Simulation summary

| Crystal | Symmetry | Theory | Result | experiment |
|---|---|---|---|---|
| N2H2S3Cl4 | C2 | r²SCAN+D4 | density 1.82 g/cm³; energy above competing phases 326 meV/atom | - |
| Cl₅P | P6₃/mmc | r²SCAN+D4 | density 2.16 g/cm³; energy above competing phases 32 meV/atom | Cl5P (tetragonal, P4/n): density = 2.1 g/cm³ |
| Ca₂FeO₃ | P-3m1 | r²SCAN+U | density 4.11 g/cm³; energy above competing phases 39 meV/atom | - |
| F₇RbSrTh | P2₁/m | r²SCAN | density 5.31 g/cm³; cohesive energy 5.56 eV/atom | - |
| BaMn₂CmO₆ | P4/mmm | r²SCAN+U | density 8.32 g/cm³; states at Fermi level 0.09 per eV per atom | - |
| CuMnO₅P | C2/c | r²SCAN | density 4.32 g/cm³; cohesive energy 4.99 eV/atom | - |
| Co₃Fe₁₁Sn₂ | Pm-3m | r²SCAN | density 8.31 g/cm³; energy above competing phases 169 meV/atom; cohesive energy 4.43 eV/atom; states at Fermi level 0.53 per eV per atom | - |
| CsOs2P2 | I4/mmm | r²SCAN | density 8.38 g/cm³; energy above competing phases -65 meV/atom; cohesive energy 5.21 eV/atom; states at Fermi level 0.49 per eV per atom | - |
| Hf₄O₁₁V₂ | C2/m | GGA-PBE | density 7.29 g/cm³; energy above competing phases 85 meV/atom; cohesive energy 7.19 eV/atom | - |
| Li₃S₄Sb | Pmn2₁ | r²SCAN+rVV10 | density 2.61 g/cm³; energy above competing phases -22 meV/atom; cohesive energy 3.48 eV/atom | - |
| Ni3B4 | Immm | r²SCAN | density 6.65 g/cm³; energy above competing phases 157 meV/atom; cohesive energy 5.59 eV/atom; states at Fermi level 0.37 per eV per atom | - |
| Cs₄F₁₂Mn₃ | P2/m | r²SCAN+U | density 4.18 g/cm³; energy above competing phases 61 meV/atom | - |